First-principles data

Within HSE06 hybrid DFT, Ag incorporated on the Si sublattice in 4H-silicon carbide (4H, charge +1, S = 1, hexagonal Si site, approximately C1 symmetry) is found to have a net unpaired spin on all silver atoms combined of 0.28 electrons, a net unpaired spin on all carbon atoms combined of 1.59 electrons and a net unpaired spin on all silicon atoms combined of 0.13 electrons.